compound; system; functional; remark; Pt 4f7/2 core-level binding energy relative to E_F (calibrated against one experimental peak) [eV]; XPS chemical shift of Pt 4f7/2 from the substrate component [eV]
clean (111) surface of platinum; "surface Pt atom (bonded to 9 Pt, and to 2 Si of the adsorbate; 0.2 Å above the adsorbate-free surface's top heavy atom) beside reacted Si2H6 (split into 2 × SiH (on Pt) and 4 × H (on Pt)), θ = 0.94 nm⁻²"; RPBE ΔSCF on r2SCAN+rVV10 geometries; "its lab check passed, but had no case like this; other products may be lower"; 71.97; 0.90